[r2SCAN+rVV10] Pca2_1 ZrO2 (001) slab in vacuum (6 cation layers), polarization along c, 1 F⁻ adsorbed on the positive surface and 1 O replaced by F on the negative surface per 27 Å² cell (remark: not checked against measurements): mean cation–F bond length for 2-coordinate F on the negatively polarized surface = 2.15 angstrom, average net Bader charge of F with 2 cation neighbors at the P− surface = -0.77 e, mean cation–O bond length for 2-coordinate O on the negatively polarized surface = 1.99 angstrom, average net Bader charge of O with 2 cation neighbors at the P− surface = -1.20 e, mean cation–O bond length for 3-coordinate O on the negatively polarized surface = 2.18 angstrom, average net Bader charge of O with 3 cation neighbors at the P− surface = -1.35 e
[r2SCAN+rVV10] Pca2_1 Hf0.5Zr0.5O2 (001) slab in vacuum (2 cation layers), c is the polar axis, cation planes alternate between Hf and Zr, top and bottom surfaces each have 2 O replaced by 2 × 2 F per cell (26 Å²), face names follow the as-cut polarization (remark: not checked against measurements; the film left that phase as it relaxed, and what it became depends on the search): ⟨M–F⟩ bond length of 2-coordinated F at the positive polar (P⁺) termination = 2.11 angstrom, average q_Bader of F bound to 2 cations (P+ face) = -0.74 e, ⟨M–O⟩ bond length of 3-coordinated O at the positive polar (P⁺) termination = 2.07 angstrom, average q_Bader of O bound to 3 cations (P+ face) = -1.28 e
[r2SCAN+rVV10] Pca2_1 HfO2 (001) slab in vacuum (6 cation layers), polar axis along c, uptake of 2 HF per face per 26 Å² cell, face polarity as cut (remark: not checked against measurements; the film left that phase as it relaxed, and what it became depends on the search): mean cation–F bond length for 2-coordinate F on the negatively polarized surface = 2.14 angstrom, average net Bader charge of F with 2 cation neighbors at the P− surface = -0.78 e, mean cation–O bond length for 3-coordinate O on the negatively polarized surface = 2.06 angstrom, average net Bader charge of O with 3 cation neighbors at the P− surface = -1.28 e, mean distance from OH to its 2 neighboring cations at the surface with negative polarization charge = 2.14 angstrom, mean q_Bader of OH bound to 2 cations (P− surface) = -0.65 e